First-principles data

V$_{2}$NbMoO$_{8}$ [Cmmm, No. 65], uniaxial [001] strain of +0.8%
functional: PET-OMat-S (machine-learned potential)
remark: doubtful: it relaxed to a cell whose proportions differ from the given one's by over 8%
strain energy: 1.619 meV/atom
uniaxial normal stress (compression negative): 3.293 GPa

CdZnTe2 [Cm], +3% biaxial strain in the (001) plane, other dimensions held
functional: r²SCAN
remark: doubtful
strain energy: 15.56 meV/atom

α-dilanthanum trisulfide, (001) in-plane biaxial strain of +1.5%
functional: GGA-PBE
strain energy: 4.254 meV/atom
average of the two in-plane principal stresses (tension taken as positive): 1.753 GPa

Zn5S3SeTe [R3m], -1.2% biaxial strain in the (0001) plane
functional: DFT-LDA
strain energy: 2.849 meV/atom
average of the two in-plane principal stresses (tension taken as positive): -1.839 GPa

NbP [I41md], -1% uniaxial strain along [110]
functional: WC
strain energy: 1.834 meV/atom
uniaxial normal stress (compression negative): -3.729 GPa

cubic barium metatitanate [Pm$\bar{3}$m, No. 221], ε$_{biax}$ = +2.4% in the (001) plane, all other strains zero
functional: GGA-PBEsol
strain energy: 17.00 meV/atom
average of the two in-plane principal stresses (tension taken as positive): 8.896 GPa

Hf5CN4 [R-3m], +1% uniaxial strain along [0001]
functional: SevenNet-l3i5 (machine-learned potential)
strain energy: 1.053 meV/atom
uniaxial normal stress (compression negative): 2.846 GPa

MgAu$_{2}$Al [P6$_{3}$/mmc, No. 194], uniaxial [0001] strain of -1%
functional: MACE-MPA-0 (machine-learned potential)
strain energy: 0.546 meV/atom
uniaxial normal stress (compression negative): -0.981 GPa